First-principles data

MoWV₈ [P4/m], 1/1 superlattice by DFT (LDA) -> density of states N(E) averaged over approximately E_F ± 0.4 eV 1.358 states/eV per atom
Mo₂CoNi [I4/mmm] by DFT-r2SCAN -> density of states N(E) averaged over approximately E_F ± 0.4 eV 0.701 states/eV per atom, spin polarisation in the vicinity of the Fermi level 24.96 %, maximum local spin moment 1.318 μB, orbital contribution to the magnetic moment of the most magnetic element 0.052 μB
Sc₃TiPt₂ [P4/mmm] by AM05 -> density of states N(E) averaged over approximately E_F ± 0.4 eV 0.973 states/eV per atom
MoWCoNi [P4/nmm], 1/1 superlattice by DFT-r2SCAN -> density of states N(E) averaged over approximately E_F ± 0.4 eV 0.663 states/eV per atom, spin polarisation in the vicinity of the Fermi level 25.10 %, maximum local spin moment 1.292 μB
ZrScAl [P3m1], 2/2 superlattice by WC -> density of states N(E) averaged over approximately E_F ± 0.4 eV 1.111 states/eV per atom
VPdPt [Pmmm], 1/1 superlattice by DFT-HSE06 -> density of states N(E) averaged over approximately E_F ± 0.4 eV 0.550 states/eV per atom, G_VRH 98.37 GPa, Hill Young's modulus E_H 260.7 GPa, Hill-averaged Poisson ratio 0.325, longitudinal sound speed in the polycrystalline material 5.234 km s⁻¹, aggregate shear-wave velocity V_S 2.665 km s⁻¹
Ca₂Mn₂SbAsH₂ [P2₁/m], 2/2 superlattice by SCAN+rVV10 (remark: not the ground state; doubtful: the cells may be in different spin or electronic states, so their differences needn't come from the stated change) -> density of states N(E) averaged over approximately E_F ± 0.4 eV 0.482 states/eV per atom, spin polarisation in the vicinity of the Fermi level 1.71 %, maximum local spin moment 3.253 μB
Nb₂Cr₃Co [R-3m] by DFT-r2SCAN (remark: doubtful: the cells may be in different spin or electronic states, so their differences needn't come from the stated change) -> density of states N(E) averaged over approximately E_F ± 0.4 eV 1.293 states/eV per atom
PdPtAuZn [P4/mmm], 2/2 superlattice by r2SCAN+rVV10 -> density of states N(E) averaged over approximately E_F ± 0.4 eV 0.590 states/eV per atom
TaNbCo8Cu2 [P-4m2], 1 + 1 superlattice by DFT-PBEsol -> density of states N(E) averaged over approximately E_F ± 0.4 eV 1.268 states/eV per atom, spin polarisation in the vicinity of the Fermi level -41.67 %, maximum local spin moment 0.645 μB
modified-fluorite RuO₂ by DFT-r2SCAN -> density of states N(E) averaged over approximately E_F ± 0.4 eV 0.508 states/eV per atom
Pd₃CuIn [C2/c] by DFT (LDA) -> density of states N(E) averaged over approximately E_F ± 0.4 eV 0.414 states/eV per atom
CdZn₂BiSb [P3m1], 1/1 superlattice by DFT-PBEsol -> density of states N(E) averaged over approximately E_F ± 0.4 eV 0.321 states/eV per atom
Ta₂Mo₂CoIrRh₂ [Pmmm], 1/1 superlattice by DFT (LDA) -> density of states N(E) averaged over approximately E_F ± 0.4 eV 0.842 states/eV per atom
InAlNAs [P3m1] by rSCAN -> density of states N(E) averaged over approximately E_F ± 0.4 eV 0.085 states/eV per atom
MgY₃Al₂ [P4/mmm] by DFT-PBEsol -> density of states N(E) averaged over approximately E_F ± 0.4 eV 0.616 states/eV per atom
MnPd₂Pt₂Ni₃ [P4/nmm], 2/2 superlattice by vdW-DF2 -> density of states N(E) averaged over approximately E_F ± 0.4 eV 1.335 states/eV per atom, spin polarisation in the vicinity of the Fermi level -11.14 %, maximum local spin moment 3.369 μB
LaAg₂In₂ [I4/mmm] by DFT (LDA) -> density of states N(E) averaged over approximately E_F ± 0.4 eV 0.633 states/eV per atom
MoWFe₂Pt₄ [P4/mmm], 1/1 superlattice by AM05 -> density of states N(E) averaged over approximately E_F ± 0.4 eV 0.715 states/eV per atom, spin polarisation in the vicinity of the Fermi level -29.03 %, maximum local spin moment 2.904 μB
Co₂NiPtCu₆ [Pm] by DFT-r2SCAN -> density of states N(E) averaged over approximately E_F ± 0.4 eV 0.533 states/eV per atom, spin polarisation in the vicinity of the Fermi level -26.97 %, maximum local spin moment 1.957 μB
Sc₂GeTe [R-3m] by DFT (LDA) -> density of states N(E) averaged over approximately E_F ± 0.4 eV 0.256 states/eV per atom
NbS₂ [R-3m] by r2SCAN+rVV10 -> density of states N(E) averaged over approximately E_F ± 0.4 eV 0.516 states/eV per atom
Ni4InSb [F-43m] by DFT-PBEsol (remark: doubtful: the average over energy may be far from the value at the Fermi level itself, and can even change the other way) -> density of states N(E) averaged over approximately E_F ± 0.4 eV 0.804 states/eV per atom
Fe₃Co₃Ni₂ [P2/m], 1/1 superlattice by DFT-PBEsol -> density of states N(E) averaged over approximately E_F ± 0.4 eV 1.122 states/eV per atom, spin polarisation in the vicinity of the Fermi level -39.78 %, maximum local spin moment 2.509 μB
Y₄Ru₂Zn₂BC [Pmma], 2/2 superlattice by DFT-r2SCAN -> density of states N(E) averaged over approximately E_F ± 0.4 eV 0.432 states/eV per atom
Pt₂AgGa [P4/mmm] by v2-sregTM -> density of states N(E) averaged over approximately E_F ± 0.4 eV 0.248 states/eV per atom
MgPtGa [P6₃/mmc] by DFT-HSE06 -> density of states N(E) averaged over approximately E_F ± 0.4 eV 0.252 states/eV per atom
Y₂RuZnC [P4/mmm] by WC -> density of states N(E) averaged over approximately E_F ± 0.4 eV 0.393 states/eV per atom
NbWIr₆ [P-6m2], 1/1 superlattice by DFT-r2SCAN -> density of states N(E) averaged over approximately E_F ± 0.4 eV 0.448 states/eV per atom
ScSb [P6₃/mmc] by WC -> density of states N(E) averaged over approximately E_F ± 0.4 eV 0.262 states/eV per atom
TaMoN [P4/nmm] by DFT (LDA) -> density of states N(E) averaged over approximately E_F ± 0.4 eV 0.289 states/eV per atom
BaSrCa₂Ag₂ [Amm2], 1/1 superlattice by DFT-PBEsol -> density of states N(E) averaged over approximately E_F ± 0.4 eV 0.908 states/eV per atom